| compound | space group | system | method | remark | result |
|---|---|---|---|---|---|
| tetragonal Ti₂Ag | I4/mmm, #139 | Na replacing Ag, sublattice concentration 1/9 | r2SCAN+D3(BJ)-ATM | - | substitution energy E_sub 1.63 eV |
| tetragonal CrN | I4/mmm, #139 | Ti replacing Cr, sublattice concentration 1/16 | PBEsol+DMFT | - | largest persistent d-electron local moment in the paramagnet 2.794 Bohr magnetons; maximum short-time (τ = 0) d-shell moment 3.028 Bohr magnetons |
| PtAg3 | Pm-3m | (311) surface, 6.0 Å film | optB88-vdW | doubtful: it includes the strain energy of another functional's geometry | specific surface energy 1.45 J m-2 |
| tetragonal Sr₂La₄Sn₃O₂ | I4/mmm, #139 | neutral H interstitial, calculated in a cell of 33 atoms | DFT-PBEsol | - | theoretical energy gap between occupied and unoccupied states 0.000 eV |
| monoclinic CdZn₇SeTe₇ | Pm, #6 | neutral Te vacancy (site 3 of 7), relative to the pure elements, supercell of 32 atoms | r2SCAN+rVV10 | - | E_f 3.48 eV |
| Ti4VPd3 | P4/mmm | (110) surface, 6.1 Å film | HSE12 | doubtful: it includes the strain energy of another functional's geometry | specific surface energy 1.91 J m-2 |
| InBiS | C2/m | sheet, 3 layers | r2SCAN+D3(BJ) | - | directionally averaged hole effective mass (harmonic mean) 0.187 m0 |
| cubic WCrMn₄ | F4̄3m, #216 | Fe replacing W, sublattice concentration 1/4 | TM | doubtful | density of electronic states g(E) within roughly 0.4 eV on either side of the Fermi level 1.202 states/eV per atom; spin polarization ratio near the Fermi energy -0.98 %; total spin moment ms of the cell 1.596 Bohr magnetons; maximum spin magnetic moment on a single atom 1.899 Bohr magnetons |
| Rh2Sn | Pnma | (001) surface, 8.0 Å film | MACE-MPA-0 (machine-learned potential) | - | specific surface energy 1.47 J m-2 |
| trigonal IrCoPbO₆ | P312, #149 | neutral native Pb interstitial, calculated in a cell of 27 atoms | DFT (LDA) | - | density of electronic states g(E) within roughly 0.4 eV on either side of the Fermi level 0.516 states/eV per atom |
| Mg2ZnCdS4 | Cm | - | hybrid DFT (HSE06) | - | theoretical electronic band gap 3.43 eV |
| rhombohedral Mg₂Au₄AgAl | R3̄m, #166 | - | PET-MAD-S 1.6 (machine-learned potential) | - | min. optical phonon freq. at Γ (imag. as negative) 41.47 cm⁻¹ |
| monoclinic ordered Ta₀.₅Nb₀.₅P | C2, #5 | Hf replacing Ta (site 2 of 2), sublattice concentration 1/9 | DFT-PBEsol | - | substitution energy E_sub -0.33 eV |
| monoclinic HfZr₄PtS₁₂ | C2/m, #12 | - | HSE12 | - | theoretical electronic band gap 1.99 eV |
| orthorhombic YHfNi₂Al₄ | Amm2, #38 | (010) surface plane, slab thickness = 10.1 Å | r2SCAN+rVV10 | - | density of electronic states g(E) within roughly 0.2 eV on either side of the Fermi level 0.458 states/eV per atom |
| monoclinic MoRu₂ | C2/m, #12 | (110) surface plane, slab thickness = 5.2 Å | DFT (r2SCAN) | - | mean distance to the closest neighbouring atom 2.456 Å; separation of the film's two opposite outermost atomic planes 4.095 Å; smallest interatomic separation 2.379 Å |
| monoclinic ordered SnS₁.₅Te₀.₅ | Pm, #6 | Bi replacing Sn (site 2 of 4), sublattice concentration 1/8 | HSE06+D3(BJ) | - | density of electronic states g(E) within roughly 0.4 eV on either side of the Fermi level 0.163 states/eV per atom |
| monoclinic Mo₄Pd₅Pt₃ | C2, #5 | - | AM05 | doubtful: it includes the strain energy of another functional's geometry | mixing enthalpy with respect to Immm MoPt₂ and Immm MoPd₂ -16.64 meV per atom |
| trigonal TaW₃Se₇Te | P3m1, #156 | Mo replacing W (site 1 of 3), x_Mo = 8.33% | DFT (r2SCAN) | doubtful: the cells may be in different spin or electronic states, so their differences needn't come from the stated change | density of electronic states g(E) within roughly 0.4 eV on either side of the Fermi level 0.190 states/eV per atom |
| rhombohedral BaMo₆Te₈ | R3̄, #148 | - | DFT (r2SCAN) | doubtful: the average over energy may be far from the value at the Fermi level itself, and can even change the other way | density of electronic states g(E) within roughly 0.4 eV on either side of the Fermi level 0.322 states/eV per atom |
| rhombohedral TaRhCuNi₃ | R3m, #160 | - | r2SCAN+rVV10 | - | density of electronic states g(E) within roughly 0.4 eV on either side of the Fermi level 0.895 states/eV per atom; mixing enthalpy with respect to F4̄3m TaRhNi₄ and F4̄3m TaRhCu₄ 9.892 meV per atom |
| A15 Mo₃Ge | - | Sr replacing Mo, sublattice concentration 1/24 | DFT (r2SCAN) | - | substitution energy E_sub 4.34 eV |
| rhombohedral KNaLiLaI₆ | R3, #146 | - | MACE-MPA-0 (machine-learned potential) | - | Debye temperature derived from elastic moduli 109.0 K |
| tetragonal ScNi₅Al₄ | P4/mmm, #123 | - | DFT (LDA) | - | density of electronic states g(E) within roughly 0.4 eV on either side of the Fermi level 0.504 states/eV per atom |